TiGe2O6 [C2] / GGA-PBEsol / density: 3.513 g/cm^3 / a: 9.519 Å / b-axis length: 4.968 Å / c-axis lattice parameter: 5.781 Å / conventional-cell β: 91.31 ° / avg. distance from Ti to its 4 NNs: 1.812 Å
AlGaSb2 [Cm] / GGA-PBE / a: 6.365 Å / b-axis length: 5.475 Å / c-axis lattice parameter: 6.302 Å / density: 5.929 g/cm^3 / mean NN distance: 2.828 Å / conventional-cell β: 119.8 °
SbGaSe2Te [Cm] / r²SCAN+D3(BJ) / mean interlayer spacing ⟨d⟩: 9.581 Å
In2CuAu3(110) surface [P4mm], d_slab = 7.5 Å / WC / work function: 4.5 eV
rock-salt YBi [Fm-3m] / AM05 / average DOS within approximately ±0.4 eV of the Fermi level: 0.165 states/eV per atom
MoP4 [C2/c], (001) surface, 10.8 Å film / DFT-LDA / calculated bandgap: 0.0 eV
MgAl2H8, Cd substituting for Al in a sheet, 1 in 8 / GGA-PBEsol / max. atomic spin moment ms: 0.200 μ_B
ε-indium(II) selenide [P-6m2], bismuth on the selenium site (site 2 of 2), substitution level 1/16 / DFT-LDA (remark: doubtful: it includes the strain energy of another functional's geometry) / ΔE_sub: 1.9 eV
khatyrkite (CuAl2) / PET-OMAD-S (machine-learned potential) / formation energy from the elements: -0.2 eV/atom; vs experiment: formation enthalpy = -9.75 kcal/mol, or -0.141 eV/atom (298 K)
rutile-type iridium(IV) oxide, chromium on the iridium site, substitution level 1/8 / HSE (remark: doubtful: the run may have ended in a false, metastable or unconverged electronic or spin state) / net spin magnetic moment per cell: 0.930 μ_B / max. atomic spin moment ms: 0.757 μ_B
Ni2RuSi6 [P-3m1] / BLYP (remark: doubtful: it includes the strain energy of another functional's geometry) / formation energy from the elements: -0.1 eV/atom
AgNaH2F4(010) surface [C2/m], d_slab = 5.3 Å / HSEsol / calculated bandgap: 4.8 eV